First-principles data

crystal, theory, ionization energy (G0W0) [eV], electron affinity χ of the lowest-energy surface from G_0W_0 [eV]
columbite-type zinc metavanadate(010) surface, band alignment in G0W0 (on r²SCAN's bands), 9.26, 5.86